DFT results

Task: estimate the r2SCAN+rVV10 result for diamond(100)-(2×1), with one H on each dimer atom, after adsorbing 2.0 HCl per nm² (1.01 nm² cell) (remark: a rebuilt layer, which a real surface needn't reach; from a provisional projection).
Answer: initial-state average ICOHP of the back bonds to C left unbroken, for surface C that gains 1 added Cl neighbours -10.07 eV and final-state average ICOHP of the unbroken back bonds to C of surface C atoms having 1 added Cl neighbors -10.09 eV